First-principles data

We ran WC on Sn3Ge5 (#215) (remark: doubtful: it includes the strain energy of another functional's geometry) and found that its ΔE_mix vs. Fd-3m Ge and Fd-3m Sn is 29.24 meV per atom. We ran WC on SnGe (#216) (remark: doubtful: it includes the strain energy of another functional's geometry) and found that its ΔE_mix vs. Fd-3m Ge and Fd-3m Sn is 16.11 meV per atom.